Calculated properties

monoclinic HfO2, Mg–Sn defect pair (Mg_{Hf}–Sn_{Hf}), charge -1, spin 1/2, about C1 symmetry, nucleus: Hf with 7 O at 2.03 to 2.21 Å, 2.17 Å from the atom with the most spin by PBEsol on HSE06 geometries (remark: this charge is never the stable one) → site spin magnetisation (Voronoi-cell integration) -0.011 electrons
rutile GeO2, Tc-on-Ge substitution, charge -1, spin 1, about D2h symmetry, nucleus: Tc with 6 O at 2.00 to 2.01 Å, part of the defect and with the most spin by r²SCAN on HSE06 geometries → site spin magnetisation (Voronoi-cell integration) 1.598 electrons
diamond cubic Si (Fd-3m), Au–Li defect pair (Au_{Si}–Li_{i}), charge +1, spin 3/2, about C3v symmetry, nucleus: Si with 4 Si at 2.34 to 2.40 Å and 1 Li at 2.45 Å, 4.02 Å from the atom with the most spin, mean of 3 alike by DD-PBE0 on HSE06 geometries (remark: the ground state is unsure) → site spin magnetisation (Voronoi-cell integration) 0.043 electrons
hexagonal La2O3, N–N defect pair (N_{O}–N_{O}), charge +2, spin 1, on the O site with 6 La at a mean 2.73 Å and the O site with 4 La at a mean 2.39 Å, about Cs symmetry, nucleus: La with 6 O at 2.32 to 2.83 Å and 2 N at 2.61 to 2.93 Å, 2.93 Å from the atom with the most spin by PBEsol on HSE06 geometries → site spin magnetisation (Voronoi-cell integration) 0.045 electrons
HfSiO4 (I41/amd), Ge on Hf's site, charge +1, spin 1/2, about C1 symmetry, nucleus: Ge with 6 O at 1.89 to 2.01 Å, part of the defect, 2.91 Å from the atom with the most spin by PBEsol on HSE06 geometries → site spin magnetisation (Voronoi-cell integration) -0.001 electrons
4H-SiC (P63mc), interstitial Ru, 4H polytype, charge -1, spin 1/2, about C1 symmetry, nucleus: Si with 4 C at 1.76 to 1.90 Å, 3.81 Å from the atom with the most spin by PBEsol on HSE06 geometries → site spin magnetisation (Voronoi-cell integration) 0.009 electrons
InGaZnO4 (P2/m), Tc-on-Ga substitution, Ga and Zn ordered in rows, charge 0, spin 2, about Cs symmetry, nucleus: Tc with 5 O at 2.00 to 2.20 Å, part of the defect and with the most spin by DFT-HSE06 → site spin magnetisation (Voronoi-cell integration) 3.223 electrons, s contribution to the site's PAW-sphere spin magnetisation 0.019 electrons, l = 1 component of the spin population in the atom's PAW sphere 0.026 electrons, d-projected spin magnetization within the atom's PAW sphere 2.887 electrons, f component of the site's PAW-sphere spin magnetisation 0.002 electrons
ordered Hf0.5Zr0.5O2 (Pc), Al–Ta defect pair (Al_{Zr}–Ta_{Hf}), polar orthorhombic phase, Hf and Zr in alternate (001) planes, charge +1, spin 1/2, about C1 symmetry, nucleus: Ta with 7 O at 1.93 to 2.22 Å, part of the defect, 3.25 Å from the atom with the most spin by r²SCAN on HSE06 geometries (remark: a lower, rearranged state exists) → site spin magnetisation (Voronoi-cell integration) -0.003 electrons
β-Si3N4 (P63/m), Mg on Si's site next to Ti on Si's site, charge -1, spin 1/2, about C1 symmetry, nucleus: Si with 4 N at 1.72 to 1.74 Å, 1.74 Å from the atom with the most spin, the higher in isotropic coupling's size of 2 such by r²SCAN on HSE06 geometries → site spin magnetisation (Voronoi-cell integration) -0.001 electrons
zinc-blende GaAs (F-43m), Au-on-Ga substitution, charge 0, spin 1, about C3v symmetry, nucleus: Au with 4 As at 2.47 to 2.53 Å, part of the defect and with the most spin by r²SCAN on HSE06 geometries (remark: the ground state is unsure; sensitive to the k-mesh) → site spin magnetisation (Voronoi-cell integration) 0.316 electrons
rutile SnO2 (P42/mnm), Tc-on-Sn substitution, charge +2, spin 1/2, about D2h symmetry, nucleus: Sn with 6 O at 2.04 to 2.14 Å, 3.21 Å from the atom with the most spin, mean of 2 alike by DD-PBE0 on HSE06 geometries → site spin magnetisation (Voronoi-cell integration) 0.017 electrons
cubic Y2O3 (Ia-3), N on O's site next to interstitial H, charge -1, spin 1/2, about C1 symmetry, nucleus: Y with 6 O at 2.24 to 2.39 Å, 3.75 Å from the atom with the most spin by PBEsol on HSE06 geometries (remark: this charge is never the stable one) → site spin magnetisation (Voronoi-cell integration) 0.132 electrons